Computed values

r²SCAN run on Zr3Te4 (space group P63/m), (11-20) surface, slab: large finished: ΔE_H* (r2SCAN) = -1.07 eV, ΔE_N* (r2SCAN) = -2.42 eV, difference in adsorption energies (H minus N) at the r²SCAN level = 1.35 eV
r²SCAN run on Ta5W2C5 (space group I4/mmm), (001) surface, slab: large finished: ΔE_H* (r2SCAN) = -0.42 eV
r²SCAN run on C11b molybdenum digermanide, (110) surface, slab: large finished: ΔE_H* (r2SCAN) = -0.24 eV, ΔE_S* (r2SCAN) = -1.40 eV, difference in adsorption energies (H minus S) at the r²SCAN level = 1.17 eV
r²SCAN run on TaSe3 (tantalum triselenide) (space group P21/m), (10-1) surface finished: ΔE_H* (r2SCAN) = 0.47 eV
r²SCAN run on orthorhombic platinum silicide, (011) surface finished: ΔE_H* (r2SCAN) = -0.82 eV
r²SCAN run on VTe3 (space group Cmcm), (010) surface finished: ΔE_H* (r2SCAN) = 0.57 eV
r²SCAN run on CoNi3Sb4 (space group Pmma), (001) surface, slab: large finished: ΔE_H* (r2SCAN) = -0.31 eV, ΔE_S* (r2SCAN) = -0.60 eV, difference in adsorption energies (H minus S) at the r²SCAN level = 0.29 eV
r²SCAN run on Ni3Ir2Zn4GeSb (space group P3m1), (0001) surface finished: ΔE_H* (r2SCAN) = -0.77 eV, r2SCAN-calculated adsorption energy E_ads for CO = -2.39 eV, r2SCAN adsorption energy of H relative to that of CO = 1.61 eV
r²SCAN run on CuAsTe (space group Pbcn), (100) surface finished: ΔE_H* (r2SCAN) = 0.84 eV
r²SCAN run on Pt4CdGa4Si3 (space group R3m), (0001) surface, slab: large finished: ΔE_H* (r2SCAN) = -0.18 eV, r2SCAN-calculated adsorption energy E_ads for CO = -0.52 eV, r2SCAN adsorption energy of H relative to that of CO = 0.34 eV
r²SCAN run on Pt3Au (space group P-3m1), (0001) surface, slab: large finished: ΔE_H* (r2SCAN) = -0.54 eV, ΔE_S* (r2SCAN) = -0.78 eV, difference in adsorption energies (H minus S) at the r²SCAN level = 0.24 eV
r²SCAN run on ordered Hf0.5Zr1.5Pd (space group Fmm2), (131) surface finished: ΔE_H* (r2SCAN) = -1.22 eV
r²SCAN run on CeBC (space group Cmcm), (111) surface, slab: large finished: ΔE_H* (r2SCAN) = -0.74 eV
r²SCAN run on Ni7Pt2B8 (space group C2/m), (001) surface, slab: large finished: ΔE_H* (r2SCAN) = -0.40 eV, ΔE_S* (r2SCAN) = -1.26 eV, difference in adsorption energies (H minus S) at the r²SCAN level = 0.85 eV
r²SCAN run on YCu8 (space group R-3m), (0001) surface finished: ΔE_H* (r2SCAN) = -0.30 eV, ΔE_S* (r2SCAN) = -1.22 eV, difference in adsorption energies (H minus S) at the r²SCAN level = 0.92 eV
r²SCAN run on ε-zirconium dihydride, (101) surface, slab: large finished: ΔE_H* (r2SCAN) = -0.37 eV